Calculated properties

PBEsol gives a substitutional Si impurity at the Ge site (SiGe) (site 1 of 3) in La2Cu4Ge3As (P4mm) (1 out of 9) a substitution energy of -0.1 eV.
PBEsol predicts that a substitutional Sc impurity at the Gd site (ScGd) (18-fold site) in gadolinium nickel arsenide Gd2Ni12As7 (P-6) (1 out of 4) has a substitution energy of 0.5 eV.
HSE06+D3(BJ) gives Cl substituting for S (site 1 of 3) in NbW3S3Se5 (P3m1) (1 in 9) a substitution energy of 1.1 eV.
r²SCAN+rVV10 predicts that a substitutional Bi impurity at the Mn site (BiMn) in G-phase MnAl12 (1 out of 4) has a substitution energy of 5.2 eV.
SCAN+rVV10 predicts that a substitutional Ge impurity at the In site (GeIn) in rubidium indium arsenide RbInAs (C2/m) (1 out of 12) (remark: doubtful: it includes the strain energy of another functional's geometry) has a substitution energy of 1.1 eV.
r2SCAN gives a substitutional Ge impurity at the Si site (GeSi) in cobalt aluminum silicide Co2AlSi2 (P-3m1) (1 out of 18) a substitution energy of 0.8 eV.
HSE06 predicts that P substituting for S (5-fold site) in Mn2SnS4 (Cmmm) (1 in 16) (remark: doubtful: it includes the strain energy of another functional's geometry) has a substitution energy of 2.8 eV.
r2SCAN predicts that a substitutional W impurity at the Mo site (WMo) in Mo-Cu-Al compound MoCuAl4 (P4/mmm) (1 out of 4) has a substitution energy of 0.5 eV.
PET-OMAD-S (machine-learned potential) gives a substitutional Zr impurity at the Ti site (ZrTi) in Ti-Pd compound TiPd2 (I4/mmm) (1 out of 9) a substitution energy of -0.2 eV.
r²SCAN+SOC gives Cd substituting for Ta in theta-TaN (P-6m2) (1 in 18) a substitution energy of 5.6 eV.
r2SCAN gives Pd substituting for Cu in stannite Cu2CdSnS4 (I-42m) (1 in 8) a substitution energy of 1.0 eV.
r2SCAN predicts that a substitutional Al impurity at the Ga site (AlGa) (11-fold site) in Co-Ga compound CoGa2 (P2_1/m) (1 out of 24) has a substitution energy of -0.4 eV.
rVV10 predicts that a substitutional Se impurity at the Bi site (SeBi) (site 3 of 4) in bismuth monobromide (P-1) (1 out of 16) has a substitution energy of -0.1 eV.
r2SCAN predicts that Se substituting for As (site 5 of 8) in InGa3Al4As8 (Cm) (1 in 24) (remark: doubtful) has a substitution energy of 0.7 eV.
PBEsol predicts that a substitutional Hf impurity at the La site (HfLa) (4-fold site) in La-Rh compound La3Rh2 (R-3) (1 out of 18) has a substitution energy of 0.5 eV.
r²SCAN+rVV10 gives a substitutional Mn impurity at the Ge site (MnGe) in cubic indium germanate (1 out of 8) (remark: doubtful: it includes the strain energy of another functional's geometry) a substitution energy of -0.6 eV.
vdW-DF2 predicts that a substitutional Zn impurity at the Ir site (ZnIr) (next to 1 Cr and 11 Ir) in Cr-Ir compound CrIr8 (I4/mmm) (1 out of 24) (remark: doubtful: it includes the strain energy of another functional's geometry) has a substitution energy of 0.2 eV.
r2SCAN gives Al substituting for B (9-fold site) in Ba2Pd5B4 (C2/m) (1 in 12) a substitution energy of 0.9 eV.
r²SCAN-L predicts that a substitutional Nb impurity at the Ti site (NbTi) in Ti-Rh-Al compound Ti6Rh7Al16 (Fm-3m) (1 out of 6) has a substitution energy of -0.1 eV.
SCAN+rVV10 gives Zn substituting for Si in SiO2 (P6322) (1 in 12) (remark: doubtful: it includes the strain energy of another functional's geometry) a substitution energy of 9.9 eV.
PET-OMat-S (machine-learned potential) predicts that a substitutional Ge impurity at the B site (GeB) in lithium tetracyanoborate (P-43m) (1 out of 4) has a substitution energy of 3.2 eV.
PET-OMat-S (machine-learned potential) predicts that a substitutional Ca impurity at the La site (CaLa) (site 1 of 3) in La-Ru-Ga compound La5Ru2Ga (Fmmm) (1 out of 20) has a substitution energy of 0.4 eV.
optB88-vdW predicts that a substitutional Pb impurity at the Ga site (PbGa) in Hf-Mn-Ga compound Hf2Mn3Ga (P6_3/mmc) (1 out of 6) (remark: doubtful: it includes the strain energy of another functional's geometry) has a substitution energy of 2.7 eV.
MACE-MPA-0 (machine-learned potential) predicts that Ta substituting for Cu (site 2 of 2) in Cu2ZnGeTe4 (I-4) (1 in 8) has a substitution energy of 1.5 eV.